a parallel bilayer of MoSe2 on WSe2 in AbA CaC stacking, sites lettered from the bottom, anions in capitals, strained to a common lattice, in an applied vertical field D/ε0, positive upward, atoms held fixed by rev-vdW-DF2 (remark: not checked against measurements) -> theoretical band gap at 2 V/nm 1.261 eV